Formula; Case; Theory; Remark; Result
Sn-alloyed anatase TiO2 with 5 Sn on the Ti sublattice per 8 formula units; single stress-free SQS cell, P2, axes as in undistorted anatase, a ≤ b; PBEsol; not checked against measurements; "cell length a 3.900 angstrom; b 3.900 angstrom; cell length c 10.181 angstrom; formula-unit volume 38.70 Å^3; maximum deviation of the cell angles from 90° 0.1 degrees"
IrH2F2 → IrH2F + F (gas phase); -; ωB97M-V//ωB97X-D3(BJ); not checked against measurements; bond strength (BDE, 0 K) 4.13 eV
a-In–Ga–Zn–O with cation ratio In:Ga:Zn = 4:1:1; O atom (bonded to 3 In and 1 Zn at 2.04 to 2.19 Å), non-defective cell, melt-quench realization 1; HSE06 on r²SCAN geometries; "such values missed their lab check; a learned potential made the glass"; NQCC C_Q for ¹⁷O -2.10 MHz
atomic N adsorbed on hydroxylated monoclinic HfO2(-111), with 2.3 terminal OH and 2.3 bridging OH per nm²; 0.76 adsorbates per nm²; HSE06-D3//r²SCAN+rVV10; "not checked against measurements; a bond of the surface opens"; "adsorption energy, negative when adsorption is favourable -1.72 eV; adsorption energy per half N2 molecule consumed, free N2 as reference 3.19 eV"
wurtzite-type Al0.75Sc0.25N doped with hafnium on 2.08% of the cation sites and carbon on 2.08% of the anion sites; relaxed lattice parameters and positions (zero stress), one Al35Sc12HfCN47 SQS, no configurational averaging; r²SCAN+rVV10; -; "volume per cation site 22.65 Å^3; lattice parameter ratio c/a 1.542; average internal parameter u 0.3932"
amorphous La2Si2O7; reaction Si-O + H2O → Si-OH + H-O of one molecule with one Si-O bond, at one 1.59 Å bond picked as typical, with the attacked Si bonded to 4 O, and the leaving O to 1 Si and 2 La at angles of 95° and 119° to the bond; r²SCAN+rVV10; "a learned potential made the glass; other bonds change too"; ZPE correction to the energy of the unreacted molecule next to the bond (relative to the free gas and bare glass) 0.13 eV
bare Mo(110); ordered monolayer of the phosphonic acid C10H6F17O3P (R-PO(OH)2 → RPO3* + H2, R = 1H,1H,2H,2H-perfluorodecyl), 2.86 molecules per nm², 1 per cell; BEEF-vdW on rev-vdW-DF2 geometries; not checked against measurements; "grafting energy per molecule from the vapour onto the ungrafted surface (favourable when negative) -3.66 eV; bare-substrate work function 4.79 eV"
Si nitride Si-N bond cleavage by F⁻ (Si(NH2)2F-NHSiH3 cluster, water as solvent); explicit solvation by 3 further H2O, 1 mol dm⁻³ etchant, by an associative mechanism; LC-ωPBE-D3(BJ)/SMD//B3LYP-D4; "this method missed its lab check; the change with temperature is unreliable; ωB97M-V's Si-N barriers are far below those from measured etch rates"; log10 of the reaction rate per bond in 1/s from the Eyring equation at 80 °C with 1 M etchant 0.1